Formula  Symmetry  System  Method  Remark  Surface energy [J/m²]
AlNiTi2(100) surface  I4/mmm, no. 139  slab thickness = 8.2 Å  r²SCAN  -  1.91
NiRu4(001) surface  Immm, no. 71  slab thickness = 6.5 Å  HSE06  doubtful: it includes the strain energy of another functional's geometry  2.77